DFT results

| Crystal | Case | Functional | Remark | ¹¹⁵In NQCC (C_Q) [MHz] |
|---|---|---|---|---|
| a-InGaZnO₄ (cooling rate 270 K/ps) | In atom (bonded to 6 O; 3.89 Å from the defect) at interstitial H (charge -1; as H on metal; nearest metals Zn at 1.7 Å, In at 1.8 Å, Ga at 2.5 Å, Zn at 3.3 Å and Zn at 3.3 Å) | HSE06 on r²SCAN geometries | such values missed their lab check, which had only other elements; a learned potential made the glass; usually not the lowest form at this charge | 222 |